DFT results

The (010) surface of Si4C3Ge (space group Pmn21) (11.5 Å film) was studied in DFT-LDA, where its work function Φ equals 4.57 eV.

Within DFT (r2SCAN), a (100) slab of TiFe₂Co₅ (space group I4/mmm, no. 139) (film thickness 3.9 Å) (remark: doubtful) is found to have a work function Φ of 4.60 eV.

Within BLYP, a (112̄0) slab of CaMgAu₂ (space group R3̄m, no. 166) (film thickness 9.3 Å) is found to have a work function Φ of 2.86 eV.

Within DFT (r2SCAN), a (001) slab of LaPdSn₂ (space group Cmcm, no. 63) (film thickness 4.6 Å) is found to have a work function Φ of 4.26 eV.

Within v2-sregTM, a (101̄0) slab of MgSc₂N (space group P6₃/mmc, no. 194) (film thickness 13.9 Å) is found to have a work function Φ of 3.30 eV.

Within DFT (PBEsol), the (001) surface of SrZnGa2 (space group Cmcm) (10.1 Å film) is found to have a work function Φ of 4.00 eV.

Within r2SCAN+SOC, the (10-10) surface of Ta2Mo (space group P-3m1) (11.9 Å film) is found to have a work function Φ of 4.04 eV.

Within r2SCAN+SOC, a (110) slab of Pt₈Pd (space group I4/mmm, no. 139) (film thickness 5.9 Å) is found to have a work function Φ of 5.63 eV.

A (110)-oriented slab of IrRh₄ (thickness ≈ 8 Å, indexed as {210} in the underlying cubic cell, Pt substituted for the outermost Rh) was studied in hybrid DFT (HSE06), where its work function Φ equals 5.17 eV.

The (110) surface of SrCa5Zn4 (space group P4/mmm) (5.2 Å film) was studied in DFT (PBEsol), where its work function Φ equals 2.91 eV.

A (100)-oriented slab of VPd₂ (ca. 12 Å thick, outermost palladium exchanged for copper) was studied in DFT (PBEsol), where its work function Φ equals 4.56 eV.

A (100)-oriented slab of TaRu₂Ge (roughly 8 angstroms thick, using the ordered phase's crystallographic axes) was studied in DFT-LDA, where its work function Φ equals 4.78 eV.

A two-dimensional (2D) nanosheet of HfNbSn₂S₈ (space group Pm, no. 6) (layer count 1) was studied in r2SCAN+SOC, where its work function Φ equals 5.76 eV.

Within DFT (PBEsol), a (100) slab of SrPd₂Au₄ (space group I4/mmm, no. 139) (film thickness 3.5 Å) is found to have a work function Φ of 5.51 eV.

Within r2SCAN+rVV10, a (110) slab of Pd₄AgO₈ (space group C2/m, no. 12) (film thickness 5.2 Å) is found to have a work function Φ of 6.27 eV.

A (110) slab of TiNbMnRu (space group P4mm, no. 99) (film thickness 6.4 Å) was studied in PBEsol+SOC, where its work function Φ equals 4.49 eV.

A (101̄1) slab of Ta₂Nb₅Co₆ (space group R3̄m, no. 166) (film thickness 12.6 Å) was studied in DFT (PBEsol), where its work function Φ equals 4.32 eV.

Within hybrid DFT (HSE06), the (100) surface of NbAs2 (space group C2/m) (16.3 Å film) is found to have a work function Φ of 4.94 eV.

Within DFT (r2SCAN), a (112̄0) slab of YSc₂S₃ (space group P3̄m1, no. 164) (film thickness 3.7 Å) is found to have a work function Φ of 2.80 eV.

A (010)-oriented slab of Y₃Si (ca. 14 Å thick, outermost yttrium exchanged for lanthanum) was studied in BEEF-vdW, where its work function Φ equals 2.79 eV.

Within hybrid DFT (HSE06), a (001) slab of NiV₂S₄ (space group C2/m, no. 12) (film thickness 10.4 Å) is found to have a work function Φ of 5.30 eV.

A (101̄0) slab of Co₃Ni (space group P6₃/mmc, no. 194) (film thickness 8.5 Å) was studied in HISS (remark: doubtful: the cells may be in different spin or electronic states, so their differences needn't come from the stated change), where its work function Φ equals 4.45 eV.

Within r2SCAN+SOC, a (110) slab of AgIn₈ (space group I4/mmm, no. 139) (film thickness 13.9 Å) is found to have a work function Φ of 4.19 eV.

A (100) slab of Ge₅Si₃C₂ (space group Imm2, no. 44) (film thickness 7.2 Å) was studied in hybrid DFT (HSE06) (remark: doubtful), where its work function Φ equals 4.62 eV.

A (100) slab of LaIr₂GaGe (space group P4/nmm, no. 129) (film thickness 10.5 Å) was studied in rev-vdW-DF2, where its work function Φ equals 3.99 eV.

A (110) slab of Ti₂NiAu (space group P4mm, no. 99) (film thickness 11.1 Å) was studied in DFT (PBEsol), where its work function Φ equals 4.48 eV.

A (110)-oriented slab of CaLa (thickness ≈ 10 Å, indexed as {100} in the underlying cubic cell, Ba substituted for the outermost Ca) was studied in BEEF-vdW, where its work function Φ equals 2.73 eV.

A (100) slab of YTe₂ (space group P4/nmm, no. 129) (film thickness 6.6 Å) was studied in optPBE-vdW, where its work function Φ equals 5.02 eV.

A (001) slab of Ba₃Pd₂Zn₄ (space group C2/m, no. 12) (film thickness 8.8 Å) was studied in hybrid DFT (HSE06), where its work function Φ equals 2.58 eV.

A (001) slab of Hf₂Mo₂C₃ (space group C2/m, no. 12) (film thickness 5.2 Å) was studied in DFT (PBEsol), where its work function Φ equals 4.17 eV.

Within DFT (r2SCAN), a (111)-oriented slab of Hf₃Si (ca. 7 Å thick, outermost hafnium exchanged for niobium) is found to have a work function Φ of 4.53 eV.

A (001) slab of CaInF₆ (space group Fm3̄m, no. 225) (film thickness 12.9 Å) was studied in hybrid DFT (HSE06), where its work function Φ equals 11.00 eV.